DFT results

LuNi₄As₂ (space group P4₂/mnm, No. 136), (301) slab, spin-restricted by r2SCAN meta-GGA → work function 4.18 eV
BaHg₂Sn₂ (space group C2/m, No. 12), (201̄) slab by r2SCAN meta-GGA → work function 3.29 eV
La₃ZrO (space group Pm3̄m, No. 221), (111) slab by r2SCAN+rVV10 → work function 3.41 eV
Heusler Co2MnGa (space group Fm-3m), (210) surface by r2SCAN meta-GGA → work function 4.30 eV
C15 ZrFe₂, (331) slab by r2SCAN meta-GGA → work function 3.60 eV
BaPd₂Sn (space group Pnma, No. 62), (201) slab by r2SCAN meta-GGA → work function 3.18 eV
GdFe4B (space group P6/mmm), (11-20) surface by r2SCAN meta-GGA → work function 3.72 eV
Na6HgBi5 (space group Cmmm), (100) surface by r2SCAN meta-GGA → work function 3.38 eV
Sc₄TeS₂ (space group Cmcm, No. 63), (023) slab by r2SCAN+rVV10 → work function 3.17 eV
InSb₂Te (space group P4/mmm, No. 123), (210) slab by r2SCAN+rVV10 → work function 4.38 eV
Sr₅Si₇ (space group P2₁/m, No. 11), (001) slab by r2SCAN+rVV10 → work function 1.84 eV
B2 MnZn, (210) slab by r2SCAN meta-GGA → work function 4.23 eV
Pd₇Ag (space group Fm3̄m, No. 225), (110) slab by r2SCAN meta-GGA → work function 4.78 eV
AcHg₂O (space group P2₁/m, No. 11), (001) slab by r2SCAN meta-GGA → work function 3.45 eV
Mn₃Pd₇ (space group C2/m, No. 12), (301̄) slab by r2SCAN meta-GGA → work function 4.58 eV
Nd₂SBr₂ (space group R3̄m, No. 166), (0001) slab by r2SCAN+rVV10 → work function 4.06 eV
Hf6CN2 (space group P-31m), (11-21) surface by r2SCAN meta-GGA → work function 4.11 eV
FeCoP (space group Pnma, No. 62), (101) slab by r2SCAN meta-GGA → work function 4.51 eV
NaCd₃ (space group Fm3̄m, No. 225), (101) slab by r2SCAN+rVV10 → work function 2.89 eV
CaPrSi3 (space group P21/m), (11-1) surface by r2SCAN meta-GGA → work function 3.42 eV
Mn₆FeRh (space group P4/mmm, No. 123), (201) slab by r2SCAN meta-GGA → work function 4.57 eV
TiMoN₂ (space group P6₃/mmc, No. 194), (101̄3) slab by r2SCAN meta-GGA → work function 3.49 eV
Ru₄Rh₅ (space group I4/mmm, No. 139), (211) slab by r2SCAN meta-GGA → work function 4.59 eV
AuSb (space group Fm-3m), (110) surface by r2SCAN+rVV10 → work function 4.69 eV